Simulation summary

Mo((CH3)3CN)2(HN(CH3)2)(NH) adsorbed on Mo/N-terminated β-Mo2N(001) by rev-vdW-DF2 => net Bader charge on the adsorbate -1.19 e, work function change on adsorption (one adsorbate per 1.62 nm²) -1.28 eV, highest harmonic wavenumber of the adsorbate 3376 cm-1
perovskite-type SrTiO3/BaTiO3 superlattice with (111) interfaces, 2 and 2 cation planes in turn, stress-free, space group Cm, pseudocubic axes a ≤ b ≤ c by r2SCAN+rVV10 (remark: this method missed its lab check; the cell is polar, so this may be a frozen ferroelectric's response; omits the quantum motion that keeps real SrTiO3 non-polar) => soft-mode frequency along a 101 cm-1, soft-mode frequency along b 101 cm-1, soft-mode frequency along c 109 cm-1, soft-mode share of the ionic permittivity along a 0.15, soft-mode share of the ionic permittivity along b 0.14, soft-mode share of the ionic permittivity along c 0.11
the gas-phase ion-pair formation e⁻ + nacnac → CH3NC(CH3)CHCCH3⁻ + NMe⁺ (rearranged) + e⁻, parent molecule: the neutral radical of the N,N'-dimethyl-2,4-pentanediiminato ligand by B2GP-PLYP-D3(BJ)//ωB97X-D3(BJ) (remark: not checked against measurements; spin-contaminated) => thermochemical threshold energy at 0 K 10.38 eV
amorphous SiO2 with 4.1 Si-CH3 per nm², recoil ejection of Si(CH3)2 from the surface, kick along the outward normal to the group Si(CH3)2 as a whole, which has 2 Si-O bonds to the surface and whose Si lies 2.64 Å below the highest atom, 1.45 nm² cell at 0 K, one trajectory after a recoil of 15.83 eV by r2SCAN molecular dynamics (remark: a learned potential made the glass) => force pulling the Si(CH3)2 back (at 7.45 fs) 5.59 eV/Å, force pulling the Si(CH3)2 back (at 15.94 fs) 5.94 eV/Å, force pulling the Si(CH3)2 back (at 24.02 fs) 5.07 eV/Å, force pulling the Si(CH3)2 back (at 35.1 fs) 1.73 eV/Å, force pulling the Si(CH3)2 back (at 46.32 fs) 1.77 eV/Å, force pulling the Si(CH3)2 back (at 57.96 fs) 3.34 eV/Å
gaseous Co(CO)2(OH2), name: aquadicarbonylcobalt by ωB97M-V//ωB97X-D3(BJ) (remark: not checked against measurements; a ground state's spin is unsure; spin-contaminated) => adiabatic electron affinity (the anion is in loosely held pieces) 0.78 eV
reaction MoOCl4* + Si* → MoOCl3* + SiCl* on Mo/Si-terminated tetragonal MoSi2(110) by harmonic transition-state theory on r2SCAN+rVV10//rev-vdW-DF2 (remark: the same calculation in rev-vdW-DF2 missed its lab check on barriers; the barrier may be too low, as DFT didn't follow the whole path) => log10 of the forward rate constant in s⁻¹ (200 °C, per site at unit coverages) 2.9, log10 of the forward rate constant in s⁻¹ (300 °C, per site at unit coverages) 4.6, log10 of the forward rate constant in s⁻¹ (400 °C, per site at unit coverages) 5.7, log10 of the backward rate constant in s⁻¹ (300 °C, per site at unit coverages) 0.3
clean TiN (100) facet, MoF6 adsorbed on a full inhibitor layer of 3-hexyne (bound by hexyne → C6H9* + ½ H2; 2.8 per nm²), 1.78 nm² periodic slab model by transition-state theory on r2SCAN+rVV10 (remark: not checked against measurements; its electronic state is in doubt; with estimated vibrations) => Arrhenius activation energy of molecular desorption (400 °C) 3.93 eV, log10 of the prefactor of molecular desorption in s⁻¹ (400 °C) 16.8, log10 of the rate constant of molecular desorption in s⁻¹ (250 °C) -21.1, log10 of the rate constant of molecular desorption in s⁻¹ (400 °C) -12.6, log10 of the rate constant of molecular desorption in s⁻¹ (550 °C) -7.3
V_As near the interface of Al2O3 with cation-terminated In0.5Ga0.5As(001), In0.5Ga0.5As side of interface 2 between the lower cation-terminated In0.5Ga0.5As(001) surface and Al2O3, depth 1.9 Å, site bonded to 2 Ga and 2 In by HISS (remark: one site in one model; one charge is only metastable; includes a wider rearrangement of the stack; the same calculation in HSE06 missed its lab check) => transition level above valence band of In0.5Ga0.5As (+1/0) 1.03 eV, transition level above valence band of In0.5Ga0.5As (+1/-1) 0.99 eV, transition level above valence band of In0.5Ga0.5As (0/-1) 0.95 eV, transition level above valence band of In0.5Ga0.5As (-1/-2) 1.86 eV
clean GaN(11-20) surface, reaction GaH(g) → GaH* (adsorption of a growth species), computational cell spanning 1.14 nm^2 by HSE06-D3(BJ)//r2SCAN+rVV10 (remark: its k-points omit Γ, so the gap may be too wide) => calculated gap of the thin slab with its surface states (before adsorption) 3.96 eV, highest occupied level of the slab (before adsorption, relative to vacuum) -6.64 eV, lowest unoccupied level of the slab (before adsorption, relative to vacuum) -2.68 eV, calculated gap of the thin slab with its surface states (with the molecule adsorbed) 3.03 eV, highest occupied level of the slab (with the molecule adsorbed, relative to vacuum) -5.97 eV, lowest unoccupied level of the slab (with the molecule adsorbed, relative to vacuum) -2.94 eV
hydrogenated amorphous SiCN with 21 atomic percent hydrogen (simulated as Si46N32C26H28), one triplet O2 molecule, most favorable site in one cell, center to nearest glass atom 2.18 Å before insertion, shortest contact after insertion 2.04 Å for O–H by rev-vdW-DF2 on r2SCAN+rVV10 geometries (remark: not checked against measurements; the glass is a bond-switching model; the search can miss sites where the gas takes an electron or reacts; for the intact gas, which may also react with the glass; the gas is partly an ion, which semilocal DFT favours; some of the gas's spin passes to the glass; another electronic state may be lower) => solution energy (from the free gas, negative if bound) -0.73 eV
triclinic ruthenium tetraphosphide by r2SCAN+rVV10//rev-vdW-DF2 (remark: not checked against measurements) => harmonic free energy of formation at 200 °C (from solid Ru and black phosphorus) -0.509 eV/atom, harmonic free energy of formation at 300 °C (from solid Ru and black phosphorus) -0.503 eV/atom, harmonic free energy of formation at 400 °C (from solid Ru and black phosphorus) -0.497 eV/atom
P42/nmc Hf0.5Zr0.5O2 containing 6.25 cation% Y, 3.12 cation% Ce and compensating vacancies on 1.56% of O sites, zero external stress, random alloy modelled by one Zr15Hf14Y2CeO63 SQS by r2SCAN+rVV10 => density 8.003 g/cm³, effective polar phonon frequency 210 cm-1